| compound | case | method | remark | net Ir growth per cycle (100 °C) [atoms/nm²] |
|---|---|---|---|---|
| thermally activated ALD of Ir on the (211) face of iridium by dosing (buta-1,3-diene)(cyclopentadienyl)iridium and then O₂ | doses: 10 Pa for 2 s then 100 Pa for 10 s, with 5 s purges | a mean-field microkinetic model on RPBE//rev-vdW-DF2 (worse than guessing on published processes) | this model missed its lab check; every site acts as a step edge in the model; the precursor already loosens a ligand as it lands; the model has no sink for the precursor's carbon, so any that stays limits growth; crowding rests on a rough rule; etching, with solid C favoured; that may be false, as this functional puts deposition too far uphill; not yet steady; etching may be this functional's error | -0.37 |